Ag₉Pd₄La₁₁ (Cmmm, no. 65) by r2SCAN -> volume 26 Å³/atom